Computed values

| Formula | Space group | Case | experiment | Method | Remark | Result |
|---|---|---|---|---|---|---|
| aluminium nitride | #194 | optimized from the NiAs prototype | AlN (P63mc): density = 3.3 g/cm³ (ceramic, AlN > 97%) | r2SCAN | - | density 4.024 g/cm³; mean distance to the nearest neighbour 2.038 Å; lattice constant a 2.838 Å; lattice constant c 4.849 Å; shortest distance from Al to another atom 2.038 Å |
| InBPSb | R3m | - | - | PET-OMat-S+D3(BJ) (machine-learned potential) | without LO-TO splitting | highest zone-center phonon frequency 679 cm⁻¹ |